{"formula": "Ti4ZrS5Se5", "sg": "P3m1", "xc": "r2SCAN+D3(BJ)", "density of states within about 0.4 eV of the Fermi level [states/eV per atom]": 0.264}
{"formula": "Y2InN", "sg": "C2/m", "xc": "DFT (PBEsol)", "density of states within about 0.4 eV of the Fermi level [states/eV per atom]": 0.582}
{"formula": "BaNiRuGe2", "sg": "F222", "xc": "vdW-DF3-opt1", "density of states within about 0.4 eV of the Fermi level [states/eV per atom]": 0.395}
{"formula": "Cr3MnSn2", "sg": "P4mm", "xc": "DFT (PBEsol)", "density of states within about 0.4 eV of the Fermi level [states/eV per atom]": 1.067}
{"formula": "InB5Sb6", "sg": "P3m1", "xc": "r2SCAN meta-GGA", "density of states within about 0.4 eV of the Fermi level [states/eV per atom]": 0.212}
{"formula": "La2Pd2ZnHgGa4", "sg": "C222", "xc": "r2SCAN meta-GGA", "density of states within about 0.4 eV of the Fermi level [states/eV per atom]": 0.561, "highest zone-centre vibration of the computed cell [cm⁻¹]": 219.3}
{"formula": "Sc2Rh4CuPtB2", "sg": "I4/mmm", "xc": "HSE06 hybrid DFT", "density of states within about 0.4 eV of the Fermi level [states/eV per atom]": 0.284, "highest zone-centre vibration of the computed cell [cm⁻¹]": 694.8}
{"formula": "Nb4Pd", "sg": "Fmmm", "xc": "DFT-LDA", "density of states within about 0.4 eV of the Fermi level [states/eV per atom]": 0.998}
{"formula": "NiMn", "sg": "Pmmn", "xc": "AM05", "density of states within about 0.4 eV of the Fermi level [states/eV per atom]": 1.458}
{"formula": "Ba5Ca", "sg": "P4/mmm", "xc": "HSE06 hybrid DFT", "density of states within about 0.4 eV of the Fermi level [states/eV per atom]": 1.219}
{"formula": "CuWSe4", "sg": "P2/c", "xc": "DFT (PBEsol)", "remark": "doubtful", "density of states within about 0.4 eV of the Fermi level [states/eV per atom]": 0.578}
{"formula": "Cu2HgSnS2Te2", "sg": "Fmm2", "xc": "DFT (PBEsol)", "density of states within about 0.4 eV of the Fermi level [states/eV per atom]": 0.193, "highest zone-centre vibration of the computed cell [cm⁻¹]": 282.9}
{"formula": "MgTi2O4", "sg": "Cmcm", "xc": "DFT (PBEsol)", "density of states within about 0.4 eV of the Fermi level [states/eV per atom]": 0.397, "highest zone-centre vibration of the computed cell [cm⁻¹]": 640.3}
{"formula": "Cd6Se2Te3S", "sg": "C2", "xc": "rev-vdW-DF2", "density of states within about 0.4 eV of the Fermi level [states/eV per atom]": 0.281}
{"formula": "Ca3EuSn8", "sg": "P-3m1", "xc": "DFT (PBEsol)", "density of states within about 0.4 eV of the Fermi level [states/eV per atom]": 0.532, "spin polarisation near the Fermi level [%]": 67.13, "shear modulus (Hill average) [GPa]": 17.64, "Young's modulus (Hill average) [GPa]": 46.14, "elastic constant C11 [GPa]": 79.13, "elastic constant C12 [GPa]": 35.84}
{"formula": "Ni5Si", "sg": "C2/m", "xc": "r2SCAN meta-GGA", "density of states within about 0.4 eV of the Fermi level [states/eV per atom]": 0.901, "spin polarisation near the Fermi level [%]": -46.84, "largest spin moment on one atom [μB]": 0.466}
{"formula": "Re4S5Se3", "sg": "P3m1", "case": "on the lattice of W4S5Se3", "xc": "HSE06+D3(BJ)", "density of states within about 0.4 eV of the Fermi level [states/eV per atom]": 0.479, "spin polarisation near the Fermi level [%]": 38.39, "largest spin moment on one atom [μB]": 0.804}
{"formula": "Zr2AlC", "sg": "C2/m", "xc": "HSE06 hybrid DFT", "density of states within about 0.4 eV of the Fermi level [states/eV per atom]": 0.280, "highest zone-centre vibration of the computed cell [cm⁻¹]": 604.7}
{"formula": "HfZr5In3N3", "sg": "Cm", "xc": "HSEsol", "density of states within about 0.4 eV of the Fermi level [states/eV per atom]": 0.329}
{"formula": "WMoRhAl9", "sg": "P312", "xc": "DFT (PBEsol)", "density of states within about 0.4 eV of the Fermi level [states/eV per atom]": 0.352, "shear modulus (Hill average) [GPa]": 80.47, "Young's modulus (Hill average) [GPa]": 203.4, "elastic constant C11 [GPa]": 234.5, "elastic constant C12 [GPa]": 101.3, "elastic constant C13 [GPa]": 87.94}
{"formula": "MoW2H3", "sg": "Cmcm", "xc": "r2SCAN meta-GGA", "density of states within about 0.4 eV of the Fermi level [states/eV per atom]": 0.383, "highest zone-centre vibration of the computed cell [cm⁻¹]": 1064, "energy of mixing from WH and MoH in the P63/mmc structure [meV/atom]": -1.088}
{"formula": "TiSn3Se8", "sg": "P2/m", "xc": "r2SCAN+D3(BJ)", "density of states within about 0.4 eV of the Fermi level [states/eV per atom]": 0.249}
{"formula": "LuScAl4S8", "sg": "C2/m", "xc": "TM", "density of states within about 0.4 eV of the Fermi level [states/eV per atom]": 0.324}
{"formula": "SnZr3STe7", "sg": "P3m1", "case": "(0001) in-plane biaxial strain of -3.6%, no out-of-plane cell relaxation", "xc": "M06-SX", "density of states within about 0.4 eV of the Fermi level [states/eV per atom]": 0.195}
{"formula": "Sc2ZrGaC", "sg": "P4/mmm", "xc": "r2SCAN-L", "density of states within about 0.4 eV of the Fermi level [states/eV per atom]": 0.403}
{"formula": "AlB2-type ZrB2", "xc": "DFT (PBEsol)", "density of states within about 0.4 eV of the Fermi level [states/eV per atom]": 0.103, "Drude plasma energy (mean over directions) [eV]": 4.465, "Drude plasma energy (in the basal plane) [eV]": 4.539, "Drude plasma energy (along c) [eV]": 4.314, "resistivity times mean free path, ρλ (mean over directions) [10⁻¹⁶ Ω m²]": 22.69, "resistivity times mean free path, ρλ (in the basal plane) [10⁻¹⁶ Ω m²]": 21.95}
{"formula": "Ir6Zn3AlGa2", "sg": "Immm", "xc": "DFT-LDA", "density of states within about 0.4 eV of the Fermi level [states/eV per atom]": 0.312}
{"formula": "Ta4Au", "sg": "I4/m", "xc": "r2SCAN meta-GGA", "density of states within about 0.4 eV of the Fermi level [states/eV per atom]": 0.816}
{"formula": "In4SiGeS2Te4", "sg": "Amm2", "xc": "DFT (PBEsol)", "density of states within about 0.4 eV of the Fermi level [states/eV per atom]": 0.413, "highest zone-centre vibration of the computed cell [cm⁻¹]": 249.6}
{"formula": "HfMn2Cu2Zn", "sg": "Imm2", "xc": "WC", "density of states within about 0.4 eV of the Fermi level [states/eV per atom]": 0.839}
{"formula": "TiMo5Al2C4", "sg": "P3m1", "xc": "HSE06 hybrid DFT", "density of states within about 0.4 eV of the Fermi level [states/eV per atom]": 0.515}
{"formula": "Y4AlGaSi4", "sg": "C2/m", "xc": "DFT-LDA", "density of states within about 0.4 eV of the Fermi level [states/eV per atom]": 0.481, "energy of mixing from Y2AlSi2 and Y2GaSi2 in the Immm structure [meV/atom]": 1.497}